{"formula": "combined attack by H3PO4(aq) and H3O⁺(aq) on the SiON model cluster Si(OSiH3)(NH2)2-NHSiH3 with rupture of the Si–N bond", "case": "1 M pre-complexed etchant, +3 explicit H2O, associative route", "xc": "ωB97M-V/C-PCM//B3LYP-D4", "remark": "this method missed its lab check", "free energy of the sixth intermediate, an adduct, with respect to the isolated reactants at 25 °C [kJ mol⁻¹]": -109.5, "G(TS7) − G(separated reactants), Si–N breaks, 25 °C [kJ mol⁻¹]": -70.2, "relative Gibbs energy of the post-reaction complex (25 °C, separated reactants as zero) [kJ mol⁻¹]": -104.6}